Simulation summary

compound & case & method & remark & energy relative to the wurtzite-type (B4) structure [meV per formula unit] \\
\hline
layered hexagonal (held flat) GaN with compensating vacancies on 2.08% of the cation sites and compensating vacancies on 2.08% of the N sites & variable-cell relaxation to zero stress, Ga$_{47}$N$_{47}$ supercell & DFT (LDA) & not checked against measurements & 414.0 \\
layered hexagonal GaN alloyed with Zn and Nb (33.3% and 16.7% of the cation sublattice, respectively), flat layers imposed & zero external stress, random alloy modelled by one Ga$_{24}$Zn$_{16}$Nb$_8$N$_{48}$ SQS & HSE06 on r²SCAN+rVV10 geometries & not checked against measurements & 215.2 \\
zinc blende Al0.75Sc0.25N with Zn on 12.5% of the cation sites and compensating vacancies on 4.17% of the N sites & stress-free, one quasi-random Al30Sc12Zn6N46 cell & DFT-r2SCAN & not checked against measurements & 69.9 \\
rs-ZnO with 4.17 cation% Ca & zero external stress, random alloy modelled by one Zn$_{46}$Ca$_2$O$_{48}$ SQS & HSE06 on r²SCAN+rVV10 geometries & the same calculation in r2SCAN+rVV10 missed its lab check & 243.3 \\
layered hexagonal (held flat) AlN with Yb on 4.17% of the cation sites & stress-free, one quasi-random Al46Yb2N48 cell & r²SCAN+rVV10 & not checked against measurements & 215.0 \\
layered hexagonal (held flat) Al0.83Sc0.17N with compensating vacancies on 2.08% of the cation sites and compensating vacancies on 2.08% of the N sites & zero external stress, random alloy modelled by one Al$_{39}$Sc$_8$N$_{47}$ SQS & DFT-r2SCAN & not checked against measurements & 124.3 \\
rock salt Al0.67Sc0.33N with Hf on 18.8% of the cation sites and compensating vacancies on 6.25% of the cation sites & stress-free, one quasi-random Al20Sc16Hf9N48 cell & r²SCAN+rVV10 & this method missed its lab check & -61.4 \\
(Mg, O)-codoped zb-AlN (Mg on 2.08% of cation sites, O on 2.08% of anion sites) & zero external stress, random alloy modelled by one Al$_{47}$MgN$_{47}$O SQS & r²SCAN+rVV10 & not checked against measurements & 49.8 \\
rs-GaN with 4.17 cation% Nd & zero external stress, random alloy modelled by one Ga$_{46}$Nd$_2$N$_{48}$ SQS & DFT (LDA) & the same calculation in r2SCAN+rVV10 missed its lab check & 822.8 \\
rs-AlN with 12.5 cation% Sc & zero external stress, random alloy modelled by one Al$_{42}$Sc$_6$N$_{48}$ SQS & HSE06 on r²SCAN+rVV10 geometries & the same calculation in r2SCAN+rVV10 missed its lab check & 223.8 \\
zb-AlN:Sc with Sc on 4.17% of cation sites & zero external stress, random alloy modelled by one Al$_{46}$Sc$_2$N$_{48}$ SQS & r²SCAN+rVV10 & not checked against measurements & 54.3 \\
zb-Ga$_{0.75}$Sc$_{0.25}$N:La with La on 2.08% of cation sites & zero external stress, random alloy modelled by one Ga$_{35}$Sc$_{12}$LaN$_{48}$ SQS & DFT (LDA) & not checked against measurements & 55.2 \\